DFT results

| formula | space group | case | method | average volume per atom [Å³ per atom] |
|---|---|---|---|---|
| Sn3Ge8Pb | P3m1 | under biaxial strain of -0.75% in the (11-20) plane | PBEsol | 26.9 |